DFT results

| compound | symmetry | case | theory | result |
|---|---|---|---|---|
| L12 Fe3Ge | - | Ag atom occupying a Fe lattice site, substitution level 1/24 | DFT (PBEsol) | density of states within about 0.4 eV of the Fermi level 0.934 states/eV per atom; spin polarisation near the Fermi level -53.43 %; net spin moment of the cell 47.29 μB; largest spin moment on one atom 2.179 μB |
| β-ZnP2 | P21/c | Al substituting for P (site 3 of 4), 1 in 16 | DFT (r2SCAN) | lattice constant a 8.846 Å; lattice constant b 7.370 Å; lattice constant c 7.570 Å; mean distance from the doped site to its 4 nearest neighbours 2.481 Å; change in volume per atom 1.870 % |
| tetragonal Al5In2Sb7 | I-4m2, No. 119 | Cd atom occupying an Al lattice site (site 3 of 3), substitution level 1/10 | r²SCAN+D3(BJ)-ATM+SOC | calculated widest gap near the Fermi level 0.914 eV; calculated gap between filled and empty levels 0.000 eV |
| tetragonal PdIrHf4 | P4/mcc, No. 124 | Ni atom occupying a Pd lattice site, substitution level 1/4 | PET-OMat-S (machine-learned potential) | substitution energy 0.49 eV |
| Mg4VN4 | P-43m | C substituting for N, 12.5% C | DFT (PBEsol) | lattice constant a 4.789 Å; mean distance from the doped site to its 5 nearest neighbours 2.167 Å; change in volume per atom 0.747 % |
| monoclinic AgCaGe2 | P21/m, No. 11 | - | vdW-DF2 | density of states within about 0.2 eV of the Fermi level 0.267 states/eV per atom |
| monoclinic Hg4Cd2Se3Te3 | Cm, No. 8 | Li atom occupying a Hg lattice site (next to 2 Se and 2 Te), substitution level 1/12 | hybrid DFT (HSE06) | calculated widest gap near the Fermi level 0.512 eV; calculated gap between filled and empty levels 0.000 eV |
| RbTlI2 | R3m | (11-20) surface, 7.4 Å film | hybrid DFT (HSE06) | calculated smallest direct gap 3.485 eV |